Formula	System	Functional	Remark	Result
low-density non-crystalline InGaZnO4 (mass density 4.75 g/cm³)	O atom (bonded to 1 In, 1 Ga and 1 Zn; to 1 In, 1 Ga and 2 Zn without the defect; 2.56 Å from the defect) at an O vacancy (charge +2; the missing O was bonded to 1 In, 1 Ga and 1 Zn; nearest metals Zn at 2.3 Å, In at 3.3 Å, Ga at 3.3 Å and In at 3.6 Å)	HSE06 on r2SCAN geometries	such values missed their lab check; a learned potential made the glass	quadrupole coupling C_Q of ¹⁷O -3.59 MHz
a-InGaZnO (In:Ga:Zn = 1:1:2)	O atom (bonded to 1 In, 1 Ga and 2 Zn; 3.89 Å from the defect) at an O vacancy (charge +2; the missing O was bonded to 1 In, 1 Ga and 2 Zn; nearest metals Zn at 2.4 Å, In at 2.5 Å, Zn at 2.7 Å, Zn at 2.9 Å and Ga at 3.0 Å)	DFT-r2SCAN	such values missed their lab check; a learned potential made the glass; includes a lasting rearrangement of the glass	quadrupole coupling C_Q of ¹⁷O -1.89 MHz; field-gradient asymmetry η 0.71
non-crystalline In2O3	O atom (bonded to 4 In; 3.58 Å from the defect) at interstitial H (charge -1; as a hydroxyl; nearest metals In at 2.6 Å, In at 2.7 Å, In at 2.8 Å, In at 2.9 Å and In at 3.0 Å)	DFT-r2SCAN	such values missed their lab check; a learned potential made the glass; metals trap two of the electrons, and in HSE06 such forms are almost never as stable as charge +1; includes a lasting rearrangement of the glass	quadrupole coupling C_Q of ¹⁷O 1.96 MHz; field-gradient asymmetry η 0.27
amorphous gallium-zinc oxide (5:1 Ga:Zn)	O atom (bonded to 2 Ga and 1 Zn at 1.81 to 2.02 Å), defect-free, quenched sample 2	DFT-r2SCAN	such values missed their lab check; a learned potential made the glass	quadrupole coupling C_Q of ¹⁷O 6.18 MHz; field-gradient asymmetry η 0.26